(0001)-oriented hexagonal La2O3 with a hydroxylated surface carrying 10.0 OH sites per nm², surface O atom (bonded to O and 5 La; 3.4 Å below the adsorbate-free surface's top heavy atom) beside reacted Cl2 (split into 2 × Cl (on La)), adsorption density 0.83 nm⁻²
functional: r²SCAN on r²SCAN+rVV10 geometries
remark: one of several forms of this termination; the surface is metastable, as it has a lower form; other products may be lower
ground-state Bader charge of O: -0.77 e

bare monoclinic ZrO2(-111), surface O atom (bonded to 2 Zr, and to In of the adsorbate; level with the adsorbate-free surface's top heavy atom) beside intact adsorbed InMe3, coverage 0.75 per nm²
functional: r²SCAN on r²SCAN+rVV10 geometries
ground-state Bader charge of O: -1.28 e
Bader atomic charge q(O) in the core-hole final state, hole charge counted: -0.80 e